DFT results

[r2SCAN] Sr₃Bi₂Se₆ [R3̄m]: r²SCAN bandgap excluding SOC = 0.99 eV
[r2SCAN] MoO₃ [Cmcm]: r²SCAN bandgap excluding SOC = 0.34 eV [measured: MoO3 (α, orthorhombic, Pnma): optical gap = 3.1 eV (powder, 298 K, approximate, UV-Vis diffuse reflectance)]
[r2SCAN] K₂SnF₆ [P4₂/mnm]: r²SCAN bandgap excluding SOC = 6.43 eV
[r2SCAN] ordered NaBr₀.₅Cl₀.₅ [R3̄m]: r²SCAN bandgap excluding SOC = 5.06 eV
[r2SCAN] C₄H₂O₄N₂ [P2₁/c]: r²SCAN bandgap excluding SOC = 2.50 eV